Calculations on a-Ta-Ba-Sr-O (cation ratio Ta:Ba:Sr = 62:30:8) with r2SCAN with HSE06's shift (remark: a learned potential made the glass) yield a computed Tauc optical gap of 4.90 eV and a refractive index n at λ = 633 nm of 1.940. Calculations on a-Ti-Hf-Ta-O (cation ratio Ti:Hf:Ta = 57:26:17) with r2SCAN with HSE06's shift (remark: a learned potential made the glass) yield a computed Tauc optical gap of 4.09 eV and a refractive index n at λ = 633 nm of 2.291. Calculations on a-Hf-Zr-Ba-O (cation ratio Hf:Zr:Ba = 54:35:11) with r2SCAN with HSE06's shift (remark: a learned potential made the glass) yield a computed Tauc optical gap of 5.31 eV and a refractive index n at λ = 633 nm of 2.066. Calculations on amorphous antimony-tellurium-sulfur (46 at.% Sb, 29 at.% Te and 25 at.% S) with r2SCAN with HSE06's shift (remark: a learned potential made the glass; this method failed a lab check: Tauc gap, between like materials) yield a computed Tauc optical gap of 0.734 eV. Calculations on amorphous tin-germanium-antimony-selenium (10 at.% Sn, 10 at.% Ge, 22 at.% Sb and 58 at.% Se) with r2SCAN with HSE06's shift (remark: a learned potential made the glass; this method failed a lab check: Tauc gap, between like materials) yield a computed Tauc optical gap of 1.29 eV. Calculations on amorphous indium-antimony-tellurium-selenium (17 at.% In, 12 at.% Sb, 63 at.% Te and 8 at.% Se) with r2SCAN with HSE06's shift (remark: a learned potential made the glass; this method failed a lab check: Tauc gap, between like materials) yield a computed Tauc optical gap of 0.650 eV. Calculations on amorphous Si78Mg22 oxynitride with 25% N with r2SCAN with HSE06's shift (remark: a learned potential made the glass) yield a computed Tauc optical gap of 5.42 eV and a refractive index n at λ = 633 nm of 1.639. With r2SCAN with HSE06's shift, we obtain for a-Hf-Al-La-Ta-O (cation ratio Hf:Al:La:Ta = 50:25:20:5) (remark: a learned potential made the glass) a computed Tauc optical gap of 5.40 eV and a refractive index n at λ = 633 nm of 2.009. With r2SCAN with HSE06's shift, we obtain for amorphous In67Sn18Zn9Al6 oxide (remark: a learned potential made the glass) a computed Tauc optical gap of 2.05 eV and a refractive index n at λ = 633 nm of 2.116. With r2SCAN with HSE06's shift, we obtain for a-Si$_{37.3}$O$_{38.9}$N$_{23.8}$ (remark: a learned potential made the glass) a computed Tauc optical gap of 5.50 eV and a refractive index n at λ = 633 nm of 1.731. With r2SCAN with HSE06's shift, we obtain for a-Si-Al-B-O (cation ratio Si:Al:B = 68:23:9) (remark: a learned potential made the glass) a computed Tauc optical gap of 6.99 eV and a refractive index n at λ = 633 nm of 1.500. Calculations on a-Si-Al-Ca-O (cation ratio Si:Al:Ca = 58:33:9) with r2SCAN with HSE06's shift (remark: a learned potential made the glass) yield a computed Tauc optical gap of 6.59 eV and a refractive index n at λ = 633 nm of 1.543.